ScVRu₂ [P4/mmm] by r²SCAN -> elastic stiffness C11 394 GPa, elastic stiffness C12 111 GPa, elastic stiffness C13 120 GPa, elastic stiffness C33 334 GPa, elastic stiffness C44 85.0 GPa, elastic stiffness C66 79.0 GPa
Cd₂P₂O₇ [P1̄] by r²SCAN -> elastic stiffness C11 183 GPa, elastic stiffness C12 66.6 GPa, elastic stiffness C13 41.4 GPa, elastic stiffness C22 137 GPa, elastic stiffness C23 39.6 GPa, elastic stiffness C33 116 GPa
PdAuF4 [C2/c] by r²SCAN -> elastic stiffness C44 13.0 GPa, elastic stiffness C55 27.8 GPa, elastic stiffness C66 24.3 GPa, elastic stiffness C15 10.7 GPa, elastic stiffness C25 19.1 GPa, elastic stiffness C35 -1.4 GPa
LaNi₂P₂ [P4/nmm] by r²SCAN -> elastic stiffness C11 227 GPa, elastic stiffness C12 91.9 GPa, elastic stiffness C13 94.7 GPa, elastic stiffness C33 220 GPa, elastic stiffness C44 101 GPa, elastic stiffness C66 59.7 GPa
YNi3Zn2 [Cmmm] by r²SCAN -> elastic stiffness C11 199 GPa, elastic stiffness C12 94.5 GPa, elastic stiffness C13 85.4 GPa, elastic stiffness C22 197 GPa, elastic stiffness C23 105 GPa, elastic stiffness C33 242 GPa
Li₂Mg[B₆O₇(OH)₆]₂·2H₂O [P1̄] by r2SCAN+rVV10 -> elastic stiffness C44 20.5 GPa, elastic stiffness C55 29.0 GPa, elastic stiffness C66 27.6 GPa, elastic stiffness C14 0.3 GPa, elastic stiffness C15 16.8 GPa, elastic stiffness C16 -10.9 GPa
Zr₂Ru₃Sb₂ [R3m] by r²SCAN -> elastic stiffness C11 307 GPa, elastic stiffness C12 121 GPa, elastic stiffness C13 120 GPa, elastic stiffness C33 287 GPa, elastic stiffness C44 87.9 GPa, elastic stiffness C14 5.4 GPa
LiSrBO₃ [P2₁/c] by r²SCAN -> elastic stiffness C44 52.2 GPa, elastic stiffness C55 32.3 GPa, elastic stiffness C66 38.4 GPa, elastic stiffness C15 14.9 GPa, elastic stiffness C25 -5.5 GPa, elastic stiffness C35 31.6 GPa